* Mn-Ir compound MnIr5, (010) film, thickness ≈ 11 Å, Co substituted for the outermost Ir: GGA-PBEsol average nearest-neighbor distance 2.520 Å, thickness d from the bottommost to the topmost atom 8.845 Å, first-neighbor distance from a substitutional site to the film's host atoms 2.453 Å
* Zn4SSe2Te (space group Amm2, no. 38), point defect Al_Zn (next to 2 Se and 2 Te), 1/16 substitution: r²SCAN substitution energy E_sub 0.99 eV